According to r²SCAN+rVV10 shifted to the HSE06 gap, CaSn₃Te₄ [I4/mmm, #139] has a long-wavelength refractive index of 5.38, an electronic part of the relative permittivity (ε_el) of 29.0, an index of refraction n for 589 nm light of 3.27, a birefringence Δn at long wavelengths of 0.844, a birefringence (λ = 589 nm) of 0.568 and a photon energy at which the direct absorption coefficient reaches 1 μm⁻¹ of 0.55 eV.
At the r²SCAN shifted to the HSE06 gap level, PdZr₂S₄ [Cm, #8] shows a long-wavelength refractive index of 3.33, an electronic part of the relative permittivity (ε_el) of 11.1, an index of refraction n for 589 nm light of 3.82, a birefringence Δn at long wavelengths of 0.143, a birefringence (λ = 589 nm) of 0.303 and a photon energy at which the direct absorption coefficient reaches 1 μm⁻¹ of 1.32 eV.
According to r²SCAN shifted to the HSE06 gap+SOC, Pb₄(CO₃)Cl₆·H₂O [P2₁/m, #11] has a long-wavelength refractive index of 2.15, an electronic part of the relative permittivity (ε_el) of 4.62, an index of refraction n for 589 nm light of 2.23, a birefringence Δn at long wavelengths of 0.074, a birefringence (λ = 589 nm) of 0.083 and a ν_d of 19.
According to r²SCAN shifted to the HSE06 gap, KTaTeO₆ [P-31c, #163] has a long-wavelength refractive index of 1.80, an electronic part of the relative permittivity (ε_el) of 3.25, an index of refraction n for 589 nm light of 1.84, a birefringence Δn at long wavelengths of 0.125, a birefringence (λ = 589 nm) of 0.139 and a ν_d of 34.
At the r²SCAN shifted to the HSE06 gap level, Ba₂Sn [Pnma, #62] shows a long-wavelength refractive index of 4.01, an electronic part of the relative permittivity (ε_el) of 16.1, an index of refraction n for 589 nm light of 3.08, a birefringence Δn at long wavelengths of 0.047, a birefringence (λ = 589 nm) of 0.259 and a photon energy at which the direct absorption coefficient reaches 1 μm⁻¹ of 0.42 eV.
According to r²SCAN shifted to the HSE06 gap, UOF₄ [R3m, #160] has a long-wavelength refractive index of 1.66, an electronic part of the relative permittivity (ε_el) of 2.75, an index of refraction n for 589 nm light of 1.68, a birefringence Δn at long wavelengths of 0.046, a birefringence (λ = 589 nm) of 0.047 and a ν_d of 35.
According to r²SCAN+rVV10 shifted to the HSE06 gap, Tl₂CeSb₂S₆ [C2/m, #12] has a long-wavelength refractive index of 3.06, an electronic part of the relative permittivity (ε_el) of 9.35, an index of refraction n for 589 nm light of 3.84, a birefringence Δn at long wavelengths of 0.267, a birefringence (λ = 589 nm) of 0.895 and a photon energy at which the direct absorption coefficient reaches 1 μm⁻¹ of 1.80 eV.
According to r²SCAN+rVV10 shifted to the HSE06 gap, NaAlTe₂ [I4/mcm, #140] has a long-wavelength refractive index of 2.62, an electronic part of the relative permittivity (ε_el) of 6.88, an index of refraction n for 589 nm light of 2.86, a birefringence Δn at long wavelengths of 0.210, a birefringence (λ = 589 nm) of 0.262 and a photon energy at which the direct absorption coefficient reaches 1 μm⁻¹ of 2.99 eV.